the gas-phase reaction Ta(NMe2)5 → TaH(NMe2)4 + MeN=CH2 by r2SCAN-D4//PBE0-D3(BJ) (remark: not checked against measurements; the saddle lies below the separated products) -> one-step enthalpic barrier at 298 K 156.6 kJ mol⁻¹
amorphous InGaZnO<sub>4</sub> with a low mass density of 5.24 g cm⁻³, O atom (bonded to 3 In and 1 Zn; 3.16 Å from the defect) at an O vacancy holding two H (charge 0; as two H on metals; the missing O was bonded to 1 In, 1 Ga and 1 Zn; nearest metals Ga at 1.7 Å, Zn at 1.8 Å, In at 2.7 Å, Zn at 2.8 Å and In at 3.5 Å) by r2SCAN meta-GGA (remark: such values missed their lab check; a learned potential made the glass) -> C_Q(¹⁷O) 3.12 MHz, asymmetry parameter of the nuclear quadrupole interaction 0.67
bulk fcc Rh, stress-free by r2SCAN+rVV10 (remark: not checked against measurements) -> lattice constant a 3.795 Å
substitutional Pt at a site 5.4 Å below the Cu(100) surface by r2SCAN+rVV10 on rescaled rev-vdW-DF2 geometries (remark: the same calculation in rev-vdW-DF2 missed its lab check on pure metals) -> substitution energy of Pt for Cu relative to bulk Pt and bulk Cu -0.62 eV
Ta(CH<sub>3</sub>O)* + H* → Ta* + CH<sub>3</sub>OH* on Al<sub>3</sub>Ta (110), Al-terminated surface by harmonic transition-state theory on optB88-vdW//rev-vdW-DF2 (remark: the same calculation in rev-vdW-DF2 missed its lab check on barriers; only an estimate, as no saddle converged) -> lg(k<sub>f</sub>/s⁻¹) at 200 °C, site-normalised, unit coverages -8.9, lg(k<sub>f</sub>/s⁻¹) at 300 °C, site-normalised, unit coverages -5.1, lg(k<sub>f</sub>/s⁻¹) at 400 °C, site-normalised, unit coverages -2.5, log10 of the reverse rate constant in s⁻¹ at 300 °C, per site at unit coverages 9.1
a-Ga-Zn-O (cation ratio Ga:Zn = 2:1), O atom (neighbours Ga at 1.80 Å (which has 4 O), Zn at 1.92 Å (4 O), Zn at 1.97 Å (5 O); H at 2.25 Å; 2.24 Å from the defect) at an O vacancy holding two H (charge +1; as two H on metals; the missing O was bonded to 2 Ga and 2 Zn; nearest metals Ga at 2.2 Å, Zn at 2.4 Å, Ga at 2.4 Å, Zn at 2.6 Å and Ga at 3.6 Å) by HSE06 on r2SCAN geometries (remark: a learned potential made the glass; this form is never the stable one in HSE06) -> isotropic ¹⁷O hyperfine constant a<sub>iso</sub> -39.6 MHz, principal ¹⁷O hyperfine coupling constant of smallest magnitude -20.8 MHz, intermediate-magnitude principal value of the ¹⁷O hyperfine tensor -20.9 MHz, ¹⁷O hyperfine principal value (largest in magnitude) -77.0 MHz
amorphous Si<sub>3</sub>N<sub>4</sub> surface with 4.3 NH<sub>2</sub> nm⁻² and 4.3 NH nm⁻², reaction Mo(CO)6 → MoC6O6(NH2)* (in which the surface's Si-N bond parts, with what it took from the surface in brackets) at a full inhibitor layer of butanoic acid (bound by nPrCOOH + NH2* → C4H7O2* + NH3; 4.3 per nm²), surface cell area 1.16 nm², p = 10 Pa by transition-state theory on r2SCAN+rVV10 (remark: not checked against measurements; an unconfirmed saddle; its edge-sharing tetrahedra may be unusually reactive; one patch of a glass that a learned potential made; the slab has a lower form; with estimated vibrations) -> log10 of the attempt frequency for reaction from the adsorbed state in s⁻¹ at 250 °C 12.2, log10 k<sub>fwd</sub> (k<sub>fwd</sub> in s⁻¹, adsorbed reactant) at 250 °C -9.6
unpassivated, adsorbate-free Si(001) surface, 2×1, reaction In (second layer) + Si (top layer) → In (top layer) + Si (second layer) (direct exchange between the top two layers; the two bonded atoms swap places directly, with no adatom or vacancy to help), periodic surface cell, 2.36 nm² by rev-vdW-DF2//r2SCAN+rVV10 (remark: not checked against measurements; the surface rearranged as it relaxed) -> activation energy 0.79 eV, reverse barrier height E<sub>b</sub>,rev 1.44 eV
α-quartz silica (space group P3<sub>2</sub>21, no. 154), Al–As complex (Al<sub>Si</sub>–As<sub>Si</sub>), charge -1, spin 1/2, about C1 symmetry, nucleus: O with 2 Si at 1.62 Å, 4.19 Å from the atom with the most spin by PBEsol on HSE06 geometries (remark: this charge is never the stable one) -> ¹⁷O A<sub>iso</sub> -4.24 MHz, electron–nuclear dipolar coupling constant T for ¹⁷O (A∥ = A<sub>iso</sub> + 2T) -2.88 MHz, nuclear quadrupole coupling constant of ¹⁷O -4.67 MHz, Voronoi spin population of the atom 0.017 electrons
the reaction Ru(acac)3* → Ru(CH3C(O)CHC(CH2)O)(acac)2* + H* on Ru(0001) precovered with 13.2 Al per nm², 1.59 nm² cell, acac: acetylacetonate by rev-vdW-DF2 (remark: the surface itself rearranges; the search may have missed a lower arrangement of the layer) -> breaking C-H bond distance at the TS 1.53 Å, imaginary frequency of the transition state (magnitude, rigid slab) 1268 cm^-1
the gas-phase dissociative electron attachment e⁻ + MoF5(OH) → MoF4(OH) + F⁻ by PBE0-D3(BJ)//ωB97X-D3(BJ) (remark: not checked against measurements) -> thermodynamic energy threshold E<sub>thr</sub> at 0 K 0.17 eV
clean tungsten (110) versus OH-terminated amorphous SiO<sub>2</sub> (4.1 OH/nm²), initial uptake of AlCl3 after the inhibitor aniline (100 Pa; a full layer wherever it stays), P<sub>prec</sub> = 10 Pa by transition-state theory on rev-vdW-DF2//r2SCAN+rVV10 (no better than guessing on published processes) (remark: this method missed its lab check on sticking probabilities; first steps on ideal surfaces, not a film's selectivity; one patch of a glass that a learned potential made; the reference surface relaxed to a lower form; the slab has a lower form; this approach missed its lab check on selectivity; uptake on SiO2 may be too high; uptake on W(110) may be too high) -> log10 of the W(110)/SiO<sub>2</sub> uptake rate ratio at 150 °C 0.0, log10 of the W(110)/SiO<sub>2</sub> uptake rate ratio at 250 °C 0.0, log10 of the W(110)/SiO<sub>2</sub> uptake rate ratio at 350 °C 0.0